r²SCAN predicts that the recoil ejection of Ti from the surface of bare C54-TiSi2(001) (outward kick perpendicular to the surface on the Ti atom (2 Ti-Ti plus 8 Ti-Si surface bonds, 0.07 Å below the top atom), 1.57 nm² supercell at 0 K) has a mean Ti-Ti anchoring bond length, pre-kick of 3.17 Å, a mean Ti-Si bond length between it and the substrate before the kick of 2.70 Å, a pre-kick Bader charge of the kicked Ti of 1.18 e, a mean Bader charge on the bonded Si neighbors before the kick of -0.59 e and a mean Bader charge on the bonded Ti neighbors before the kick of 1.19 e.